Calculated properties

With r²SCAN+rVV10, we obtain for an MFM capacitor at V = 0 (film: Pca21 Hf0.5Zr0.5O2 (001), both electrodes: W (110)) (8 cation planes thick, ordered alloy, bcc W strained to fit the film, abrupt single-domain model, polarization counted from cubic fluorite, with 1/2 O removed for each outermost cation at its top interface) (remark: not checked against measurements; such voltages were far off in lab checks, mostly with the wrong sign) a (φ_n^top − φ_n^bottom)/e at zero displacement field of -0.39 V.
Calculations on an MFM capacitor at V = 0 (film: Pca21 Hf0.5Zr0.5O2 (111), both electrodes: Ru (0001)) (6 cation planes thick, ordered alloy, hcp Ru strained to fit the film, abrupt single-domain model, polarization counted from cubic fluorite, with 1/2 O removed for each outermost cation at its top interface, polarized away from the top interface) with HSE06 band edges on the r²SCAN+rVV10 line-up (remark: this method missed its lab check) yield a φ_Bn at the interface where P points from the electrode into the film of 2.04 eV, an n-type Schottky barrier with polarisation pointing towards the interface of 2.44 eV, a hole Schottky barrier height with polarization pointing away from the interface of 3.69 eV and a Schottky barrier for holes Φ_Bp (P toward the contact) of 3.29 eV.
Calculations on amorphous gallium zinc oxide (Ga:Zn = 1:1 in atomic ratio) with interstitial oxygen (charge -2, as an oxide ion, with O bonded to Ga at 1.85 Å, Zn at 1.91 Å, Zn at 1.95 Å) with DFT (r2SCAN) (remark: a learned potential made the glass) yield a largest harmonic vibrational wavenumber with only the defect atoms free to move of 575 1/cm and a Bader charge on that O atom of -1.29 e.
Calculations on the reaction Co(tmeda)* → Co* + tmeda* on Si-terminated CoSi2(111) (tmeda: tetramethylethylenediamine) with r²SCAN+rVV10//rev-vdW-DF2 (remark: the same calculation in rev-vdW-DF2 missed its lab check) yield a barrier height from the adsorbed reactant to the transition state of 0.47 eV.
With transition-state theory on r²SCAN+rVV10, we obtain for the reaction MoOCl4 → MoOCl3* + Cl* at a full inhibitor layer of trimethoxy(propyl)silane (bound by Si(nPr)(OMe)3 → SiC5H13O2* + CH2O* + ½ H2; 2.0 per nm²) on clean W(110) (1.48 nm² cell, gas at 10 Pa) (remark: not checked against measurements; each molecule is taken to wait as the bound ion; the adsorbed precursor is ionized, so this holds only at about one per cell; the inhibitors move aside, over an unknown barrier; with estimated vibrations) an Arrhenius activation energy for reaction from the adsorbed state (400 °C) of 0.50 eV, a log10 of the attempt frequency for reaction from the adsorbed state in s⁻¹ at 400 °C of 11.8, a log10 of the rate constant from the adsorbed state in s⁻¹ at 400 °C of 8.1 and a log10 of the forward rate per site in s⁻¹ at 400 °C, ignoring the reverse reaction of 4.1.
With RPBE at r²SCAN's lattice, we obtain for the (Ge_Ga + O_N) complex in wurtzite GaN (P63mc, #186) (charge 0, Cs symmetry) a mean separation of the defect's oxygen atom from 3 neighbouring gallium atoms of 1.897 angstrom.
Calculations on the gas-phase ligand exchange Rh(CH2CHCH2)3 + SiH3N(CH3)2 → Rh(CH2CHCH2)2(N(CH3)2) + SiH3CH2CHCH2 with ωB97X-D3(BJ) yield an entropy of the singlet transition state for step 1 of 2 relative to the separated reactants at 298 K and 1 bar of -231.4 J/(mol K) and a ΔZPE‡ relative to separated reactants (singlet path, step 1 of 2) of 12.6 kJ mol⁻¹.
Calculations on gaseous BH2I (name: iodoborane) with ωB97M-V//ωB97X-D3(BJ) yield a weight of B-centered 2p orbitals in the relaxed anion's excess-electron orbital of 76 %, a weight of I-centered 5p orbitals in the relaxed anion's excess-electron orbital of 12 %, a weight of B-centered 2s orbitals in the relaxed anion's excess-electron orbital of 6 %, a proportion of the additional electron's orbital in the relaxed negative ion not described by the free atoms' occupied shells of 6 % and an rms radius of the added electron's orbital at the anion equilibrium geometry of 1.9 angstrom.